Task: estimate the rev-vdW-DF2 result for Mo(CH₃)F₅ on Mo(111).
Answer: net Bader charge on the adsorbate -2.05 e, work function change on adsorption (one adsorbate per 1.2 nm²) 0.44 eV and highest harmonic wavenumber of the adsorbate 3052 cm-1

Q: What does r2SCAN+rVV10 give for Co(CO)3(NO) adsorbed on bare Ru(0001) (coverage 0.99 per nm², intact) (remark: partly dissociated, with a bond stretched by over 18%)?
A: The net Bader charge on the adsorbate is -1.60 e and the work function change on adsorption is 0.36 eV.

Q: What does r2SCAN+rVV10 give for atomic Cl adsorbed on dried amorphous SiO2, with strained, exposed Si and 1.4 free OH per nm² (areal density of adsorbates: 0.69 nm⁻²) (remark: one small patch, and a learned potential made the glass; the surface is metastable, as it has a lower form)?
A: The net Bader charge on the adsorbate is -0.76 e, the vacuum level shift on adsorption is 0.24 eV and the magnitude of the adsorbate's Hirshfeld spin moment is 0.03 μB.

Task: estimate the rev-vdW-DF2 result for CCN on Rh(111).
Answer: net Bader charge on the adsorbate -0.45 e, work function change on adsorption (one adsorbate per 1.01 nm²) 0.83 eV and highest harmonic wavenumber of the adsorbate 2143 cm-1

Task: estimate the rev-vdW-DF2 result for Ir(CH3C(O)CC(CH3)O)(C2H4)2 adsorbed on Ir(211).
Answer: net Bader charge on the adsorbate -0.52 e, work function change on adsorption (one adsorbate per 1.82 nm²) -0.99 eV and highest harmonic wavenumber of the adsorbate 3059 cm-1